Calculated properties

According to r²SCAN+U+rVV10, MnAg2Rb3Br8 (No. 164) has a magnetisation μ0M of 0.10 T and a spin polarization at the Fermi level of 100 %.
According to DFT (r2SCAN), Ga2Zn2Hf (No. 63) has a DOS(EF) of 0.28 per eV per atom.
According to DFT (r2SCAN), Ga4Pt4Pd5 (No. 87) has a calculated energy gap including spin-orbit interaction of 0.00 eV.
According to DFT (r2SCAN), ordered Hf0.5Zr0.5Ni (No. 38) has an ε2 at 0.5 eV excluding the intraband (Drude) term of 66, an ε2 at 0.75 eV excluding the intraband (Drude) term of 57, an ε2 at 1 eV excluding the intraband (Drude) term of 45, an ε2 at 1.25 eV excluding the intraband (Drude) term of 34, an ε2 at 1.5 eV excluding the intraband (Drude) term of 26 and an ε2 at 2 eV excluding the intraband (Drude) term of 20.
According to r²SCAN shifted to the HSE06 gap, ordered Cs0.5Li0.5GaH4 (No. 148) has a long-wavelength limit of the optical refractive index n∞ of 1.67, an optical dielectric constant of 2.78, a refractive index n (λ = 589 nm) of 1.70, a long-wavelength Δn of 0.011, a birefringence at 589 nm of 0.012 and an Abbe value of 31.
At the DFT (r2SCAN) level, Ni2RhPt3 (P4/mmm) shows a net magnetization of 0.68 μB/atom.
At the r²SCAN with spin–orbit coupling level, Sc2Ag3YS6 (No. 12) shows a SOC-induced valence-band spin splitting of 0.00 meV, a linear spin-splitting coefficient for holes of 0.00 eV Å, a conduction-band spin splitting of 0.00 meV and a conduction-band spin-splitting coefficient α of 0.00 eV Å.
At the DFT (r2SCAN) level, InPt2Zr2Sb (No. 122) shows a band-gap shift per unit pressure of 9.7 meV/GPa, a calculated band-gap deformation potential dE_g/d ln V of -1.38 eV, a calculated volume deformation potential of the minimum direct band gap of -1.38 eV and a bulk modulus of 142 GPa.